DFT results

r²SCAN+rVV10 predicts that the (001) surface of ordered Hg<sub>0.75</sub>Zn<sub>0.25</sub>Se (I-42m) has a VBM depth below vacuum of 5.53 eV.
r²SCAN+rVV10 gives the (110) surface of In<sub>2</sub>GeTe (I-42d) a VBM depth below vacuum of 4.82 eV.
r²SCAN gives the (102) surface of ZnIn2SiN4 (I-42m) a VBM depth below vacuum of 5.28 eV.
r²SCAN+U gives the (100) surface of AlMnBiO<sub>5</sub> (Pbam) a VBM depth below vacuum of 5.51 eV.
r²SCAN+rVV10 gives the (210) surface of BeCd<sub>4</sub>Te<sub>5</sub> (I-4) a VBM depth below vacuum of 5.52 eV.
r²SCAN gives the (100) surface of Ra3Ga3N5 (C2/c) a VBM depth below vacuum of 1.91 eV.
r²SCAN gives the (001) surface of tetragonal CdCu<sub>2</sub>GeSe<sub>4</sub> a VBM depth below vacuum of 4.98 eV.
r²SCAN gives the (010) surface of InYTe<sub>3</sub> (Ama2) a VBM depth below vacuum of 5.75 eV.
r²SCAN gives the (001) surface of Sr2Ca2Bi2O (I4/mmm) a VBM depth below vacuum of 3.21 eV.
r²SCAN gives the (30-1) surface of Sc<sub>3</sub>LaTe<sub>6</sub> (P2<sub>1</sub>/m) a VBM depth below vacuum of 5.42 eV.
r²SCAN+rVV10 predicts that the (001) surface of ScBi<sub>2</sub>S<sub>4</sub>Br (Pnma) has a VBM depth below vacuum of 6.52 eV.
r²SCAN+rVV10 predicts that the (0001) surface of SnBi<sub>2</sub>Te<sub>4</sub> (R-3m) has a VBM depth below vacuum of 5.25 eV.
r²SCAN gives the (010) surface of GaZn<sub>2</sub>O<sub>2</sub>N (Cmc2<sub>1</sub>) a VBM depth below vacuum of 5.83 eV.
r²SCAN predicts that the (110) surface of SnCa<sub>3</sub>F<sub>2</sub> (Cmcm) has a VBM depth below vacuum of 2.80 eV.
r²SCAN+rVV10 predicts that the (001) surface of ordered Mg<sub>0.25</sub>Hg<sub>0.5</sub>Cd<sub>0.25</sub>Te (I-42m) has a VBM depth below vacuum of 5.63 eV.
r²SCAN+rVV10 predicts that the (001) surface of Pd<sub>2</sub>S<sub>3</sub> (Pmmn) has a VBM depth below vacuum of 5.11 eV.